Calculated properties

Ag3Sb [Pmmn] by HSE12 -> theoretical band-gap energy 0.0 eV [observed: Ag3Sb (phase not stated): band gap = 0 eV (metallic, no gap)]
tetragonal AgCuCdSnSe4 [I-4] by DFT-PBEsol -> ΔEf -0.3 eV/atom
Rb4HCl2Br [P2/m], -0.5% uniaxial strain along [100] by PET-OMAD-S (machine-learned potential) -> minimum optical phonon frequency ω_min at the Γ point (imaginary modes negative) 34.39 cm⁻¹
tetragonal CaNiAgSi2 [I-4m2] by DFT (r2SCAN) -> density of electronic states g(E) within roughly 0.2 eV on either side of the Fermi level 0.503 states/eV per atom